First-principles data

Formula  Space group  System  Functional  Remark  Result
Cs₂SnCl₃Br  I4mm, No. 107  -  HSE06  -  calculated smallest valence-to-conduction band gap at the same k-point 2.185 eV
YCoZn₄  F4̄3m, No. 216  at 5 GPa  PBE0  -  calculated smallest valence-to-conduction band gap at the same k-point 1.260 eV
Ba2LaTaO6  R-3  -0.5% biaxial strain in the (11-20) plane  AM05  doubtful: the cells may differ in a second way, such as a distortion that only some of them made, so their differences needn't come from the stated change  calculated smallest valence-to-conduction band gap at the same k-point 3.694 eV
ordered Si₀.₅Sn₀.₅  I4̄, No. 82  +1.6% biaxial strain in the (001) plane, other dimensions held  HSE06  -  calculated smallest valence-to-conduction band gap at the same k-point 1.194 eV; strain energy E_s 6.275 meV/atom; average in-plane stress (σ_xx + σ_yy)/2 (tensile > 0) 2.257 GPa
Ag₃VTe₄  P4̄3m, No. 215  -  B1WC  -  calculated smallest valence-to-conduction band gap at the same k-point 1.585 eV
C₈H₈N₁₈O₈  P1̄, No. 2  -1% biaxial strain in the (001) plane  r²SCAN+D3(BJ)  -  calculated smallest valence-to-conduction band gap at the same k-point 1.940 eV
SeS (selenium monosulfide)  P1, No. 1  -  rMGGAC  -  calculated smallest valence-to-conduction band gap at the same k-point 2.765 eV
Fr₃RbNa₂BiAs  P3m1, No. 156  on the lattice of Cs3RbNa2BiAs  HSE06  -  calculated smallest valence-to-conduction band gap at the same k-point 0.402 eV